Simulation summary

According to r²SCAN, Sc2Ru2Ga in P4/mbm has an energy of formation of -0.56 eV/atom. At the r²SCAN level, ordered Zr<sub>0.5</sub>Ti<sub>0.5</sub>Sb<sub>0.5</sub>As<sub>0.5</sub> in P-6m2, no. 187 shows an energy of formation of -0.99 eV/atom. At the r²SCAN level, CaCrGe<sub>3</sub> in P6<sub>3</sub>/mmc, no. 194 shows an energy of formation of -0.33 eV/atom. According to r²SCAN, SrPd<sub>2</sub>SiP in I4mm, no. 107 has an energy of formation of -0.87 eV/atom. According to r²SCAN+rVV10, MgSe in I4/m, no. 87 has an energy of formation of -1.34 eV/atom. In experiments on MgSe (rocksalt, Fm-3m), the formation enthalpy is -272.3 kJ/mol (298 K). According to r²SCAN, CaPt5Si3 in Cmcm has an energy of formation of -0.85 eV/atom. At the r²SCAN+rVV10 level, CsLaSnI<sub>6</sub> in P312, no. 149 shows an energy of formation of -1.32 eV/atom. According to r²SCAN, Mg<sub>2</sub>CuGa<sub>6</sub> in C2/m, no. 12 has an energy of formation of -0.06 eV/atom. According to r²SCAN, ZnGa9Al2 in P4/mmm has an energy of formation of 0.15 eV/atom. At the r²SCAN level, Y<sub>4</sub>Ru<sub>3</sub>Pd in P4/mmm, no. 123 shows an energy of formation of -0.48 eV/atom. According to r²SCAN, Ac<sub>2</sub>CdRuO<sub>6</sub> in P2<sub>1</sub>/c, no. 14 has an energy of formation of -2.49 eV/atom. At the r²SCAN+U+rVV10 level, Hg2NiF8 in C2/m shows an energy of formation of -1.60 eV/atom. According to r²SCAN, Zr<sub>2</sub>Ir<sub>2</sub>BiAs in Pm, no. 6 has an energy of formation of -0.90 eV/atom. At the r²SCAN level, Y<sub>3</sub>Rh<sub>7</sub>Cu<sub>2</sub> in R-3m, no. 166 shows an energy of formation of -0.58 eV/atom. At the r²SCAN level, RhCuAl<sub>2</sub> in Cmme, no. 67 shows an energy of formation of -0.75 eV/atom. At the r²SCAN+rVV10 level, C<sub>7</sub>H<sub>19</sub>Cl<sub>2</sub>CuN<sub>3</sub> in P-1, no. 2 shows an energy of formation of -0.27 eV/atom. At the r²SCAN+rVV10 level, KLiPaTe<sub>3</sub> in Cmcm, no. 63 shows an energy of formation of -1.21 eV/atom. According to r²SCAN, Rh<sub>6</sub>SiB<sub>2</sub> in Immm, no. 71 has an energy of formation of -0.39 eV/atom. According to r²SCAN+rVV10, C11H8CdClN3S in P-1 has an energy of formation of -0.08 eV/atom. At the r²SCAN level, YAgW<sub>2</sub>O<sub>8</sub> in P-1, no. 2 shows an energy of formation of -2.42 eV/atom. According to r²SCAN, La<sub>2</sub>PdCu<sub>3</sub> in Fmmm, no. 69 has an energy of formation of -0.38 eV/atom. At the r²SCAN+rVV10 level, C<sub>7</sub>H<sub>4</sub>N<sub>4</sub>S in P2<sub>1</sub>/c, no. 14 shows an energy of formation of 0.18 eV/atom. According to r²SCAN, Ba3Pt4Al4 in Cmcm has an energy of formation of -0.95 eV/atom. According to r²SCAN+rVV10, C10H11NO2 in P21 has an energy of formation of -0.18 eV/atom. At the r²SCAN level, Na3SmY2S6 in C2/m shows an energy of formation of -2.13 eV/atom. At the r²SCAN+rVV10 level, ordered Na<sub>1.5</sub>Li<sub>0.5</sub>ThTe<sub>3</sub> in C2/m, no. 12 shows an energy of formation of -1.33 eV/atom. At the r²SCAN level, Sr<sub>3</sub>Ir<sub>4</sub>Zn<sub>2</sub> in C2/m, no. 12 shows an energy of formation of -0.32 eV/atom. According to r²SCAN+U, Ni<sub>2</sub>Fe<sub>3</sub>W(PO<sub>4</sub>)<sub>6</sub> in R3, no. 146 has an energy of formation of -2.17 eV/atom. According to r²SCAN+rVV10, Ba4AgTlI2 in P2/m has an energy of formation of -0.97 eV/atom. At the r²SCAN+rVV10 level, CuCd<sub>2</sub>Cl<sub>6</sub> in C2/m, no. 12 shows an energy of formation of -1.18 eV/atom. According to r²SCAN, K<sub>3</sub>Y<sub>2</sub>TiS<sub>6</sub> in C2/m, no. 12 has an energy of formation of -1.96 eV/atom. At the r²SCAN+U level, Fe<sub>5</sub>O(PO<sub>4</sub>)<sub>3</sub> in P-1, no. 2 shows an energy of formation of -2.07 eV/atom.